Computed values

## GaInO$_4$Zn in P2/m, Al–N complex (Al$_{\mathrm{Zn}}$–N$_{\mathrm{O}}$), Ga and Zn ordered in rows, charge 0, on the O site with 2 Ga at 1.89 to 1.90 Å and 2 Zn at 1.99 to 2.34 Å, atom: Al with 4 O at 1.82 to 1.93 Å and 1 N at 1.99 Å, part of the defect
r2SCAN ΔSCF results
remark: such values missed their lab check, which had only other elements
Al 2p core-level binding energy shift relative to substitutional Al on the Ga site in charge state 0: -0.22 eV
initial-state term of ΔE$_B$(Al 2p) (reference: Al on the Ga site, defect charge 0): -0.14 eV
final-state contribution to the Al 2p core-level shift relative to Al on the Ga site in charge state 0: -0.08 eV

## corundum (Al$_2$O$_3$), Cl atom occupying an O lattice site, charge +1, atom: Al with 5 O at 1.77 to 2.05 Å and 1 Cl at 2.26 Å, 2.3 Å from the defect
r2SCAN ΔSCF results
remark: such values missed their lab check, which had only other elements
Al 2p core-level shift (CLS) referenced to the ideal bulk crystal: 0.66 eV
initial-state contribution to the Al 2p core-level shift relative to the perfect crystal: 0.73 eV
final-state term of the Al 2p CLS (referenced to the defect-free bulk): -0.07 eV

## wurtzite AlN in P63mc, In on Al's site, charge 0, atom: Al with 4 N at 1.89 to 1.92 Å, 5.0 Å from the defect
r2SCAN ΔSCF results
remark: such values missed their lab check, which had only other elements
Al 2p core-level shift (CLS) referenced to the ideal bulk crystal: 0.08 eV
initial-state contribution to the Al 2p core-level shift relative to the perfect crystal: 0.09 eV
final-state term of the Al 2p CLS (referenced to the defect-free bulk): -0.01 eV

## bilayer of a-Al$_2$O$_3$ on top of a-In$_3$GaZn$_2$O$_8$, Al atom (bonded to 5 O at 1.79 to 1.94 Å; 2.3 Å from the defect's centre; 5.5 Å into the amorphous Al2O3 from the interface) at an O vacancy (charge 0; 4.2 Å into the amorphous Al2O3 from the interface) in a stack
r2SCAN ΔSCF on HSE06 geometries results
remark: atoms' shifts narrowly missed their lab check; one small model of the interface; the frozen core made Al's shifts 12% off in test molecules
Al 2p binding energy shift relative to the average inside the defect-free amorphous Al$_2$O$_3$: -0.02 eV

## Al$_2$O$_3$ on (001) silicon, Al atom (bonded to 4 O at 1.73 to 1.78 Å; 6.9 Å into the amorphous Al2O3 from the interface) in a stack
PBEsol ΔSCF on HSE06 geometries results
remark: atoms' shifts narrowly missed their lab check; one small model of the interface; the frozen core made Al's shifts 12% off in test molecules
E$_B$ − ⟨E$_B$⟩ for Al 2p (average taken inside the amorphous Al$_2$O$_3$): -0.35 eV
initial-state Al 2p core-level shift with respect to the average line position inside the a-Al$_2$O$_3$: -0.39 eV
final-state term of ΔE$_B$(Al 2p) relative to the mean line inside the a-Al$_2$O$_3$: 0.04 eV

## amorphous Al$_2$O$_3$ sandwiched between two Pt(111) electrodes, Al atom (bonded to 6 O at 1.79 to 2.27 Å; 3.9 Å into the amorphous Al2O3 from the electrode's outer plane) in a stack
r2SCAN ΔSCF results
remark: atoms' shifts narrowly missed their lab check; one small model of the interface; the shift's zero is unsure by a few tenths of an eV; the frozen core made Al's shifts 12% off in test molecules
ΔE$_B$(Al 2p) relative to the a-Al$_2$O$_3$ average taken 3–5.5 Å from the metal electrode: -0.01 eV

## bilayer of a-Al$_2$O$_3$ on top of a-SiO$_2$, Al atom (bonded to 4 O at 1.75 to 1.81 Å; 4.8 Å into the amorphous Al2O3 from the interface) in a stack
r2SCAN ΔSCF on HSE06 geometries results
remark: atoms' shifts narrowly missed their lab check; one small model of the interface; the frozen core made Al's shifts 12% off in test molecules
E$_B$ − ⟨E$_B$⟩ for Al 2p (average taken inside the amorphous Al$_2$O$_3$): 0.32 eV

## amorphous Al2O3 between W(110) electrodes with 6.2 more O per nm², Al atom (bonded to 4 O at 1.69 to 1.81 Å; 5.4 Å into the amorphous Al2O3 from the electrode's outer plane) in a stack
PBEsol ΔSCF on r2SCAN geometries results
remark: atoms' shifts narrowly missed their lab check; one small model of the interface; the stack has a lower, rebuilt form; the shift's zero is unsure by a few tenths of an eV; the frozen core made Al's shifts 12% off in test molecules
ΔE$_B$(Al 2p) relative to the a-Al$_2$O$_3$ average taken 3–5.5 Å from the metal electrode: -0.47 eV
initial-state term of ΔE$_B$(Al 2p) relative to the mean E$_B$ at 3–5.5 Å from the metal in the a-Al$_2$O$_3$: -0.71 eV
final-state contribution to the Al 2p core-level shift relative to the mean line in amorphous Al$_2$O$_3$ 3 to 5.5 Å from the metal: 0.24 eV

## As-terminated GaAs(001)/Al$_2$O$_3$ heterostructure, Al atom (bonded to 5 O at 1.86 to 1.94 Å and 1 As at 2.79 Å; 1.8 Å into the amorphous Al2O3 from the interface) in a stack
r2SCAN ΔSCF on HSE06 geometries results
remark: atoms' shifts narrowly missed their lab check; one small model of the interface; the frozen core made Al's shifts 12% off in test molecules
E$_B$ − ⟨E$_B$⟩ for Al 2p (average taken inside the amorphous Al$_2$O$_3$): -0.78 eV

## low quartz (O$_2$Si), Al–As complex (Al$_{\mathrm{Si}}$–As$_{\mathrm{Si}}$), charge 0, atom: Al with 4 O at 1.71 to 1.81 Å, part of the defect
HSE06 ΔSCF on r2SCAN geometries results
remark: such values missed their lab check, which had only other elements
Al 2p core-level binding energy shift relative to substitutional Al on the Si site in charge state -1: 1.31 eV

## amorphous HfO2 on amorphous Al2O3, Al atom (bonded to 4 O at 1.75 to 1.80 Å; 1.6 Å from the defect's centre; 0.9 Å into the amorphous Al2O3 from the interface) at an O vacancy (charge +2; 1.0 Å into the amorphous Al2O3 from the interface) in a stack
r2SCAN ΔSCF on HSE06 geometries results
remark: atoms' shifts narrowly missed their lab check; one small model of the interface; includes a wider rearrangement of the stack; the frozen core made Al's shifts 12% off in test molecules
Al 2p binding energy shift with respect to the same atom without the defect: 0.71 eV

## Al$_2$O$_3$/Al$_{0.25}$Ga$_{0.75}$N(0001) stack, Al atom (bonded to 5 O at 1.81 to 1.97 Å; 2.1 Å from the defect's centre; 1.8 Å into the amorphous Al2O3 from the interface at the Ga face (0001) of Al0.25Ga0.75N) at an O vacancy (charge 0; 0.8 Å into the amorphous Al2O3 from the interface at the Ga face (0001) of Al0.25Ga0.75N) in a stack
PBEsol ΔSCF on HSE06 geometries results
remark: atoms' shifts narrowly missed their lab check; one small model of the interface; the glass has partly ordered; the frozen core made Al's shifts 12% off in test molecules
Al 2p binding energy shift with respect to the same atom without the defect: 0.26 eV
Al 2p ΔBE, initial-state part (with defect minus without, same atom): 0.45 eV
ΔE$_B$^final(Al 2p), screening term only, vs. the same atom without the defect: -0.19 eV